compound, space group, functional, largest ωLO among the polar modes [cm^-1]
Ca3GeN3, "R-3, No. 148", r2SCAN, 681
VP2S6, P1, r2SCAN+rVV10 and HSE06, 620
Al8SiO14, Pmc21, r2SCAN, 1084
YCl3, "C2/m, No. 12", r2SCAN and r2SCAN+rVV10, 311
Tm2Na2B2TeO10, "P21/c, No. 14", r2SCAN, 1469
black dioptase (CuSiO3), -, PBEsol+U, 1071
Magnéli phase Ti7O13, -, r2SCAN+U and HSE06, 847
rutile NiF2, P42/mnm, r2SCAN+U and HSE06, 556
CrAlGa2O6, "R3, No. 146", r2SCAN+U and HSE06, 776
Sb5O10P, "P212121, No. 19", r2SCAN, 1068
Bi2InO4F, C2/m, r2SCAN, 542
SnAg2F8, "C2/m, No. 12", r2SCAN and HSE06, 615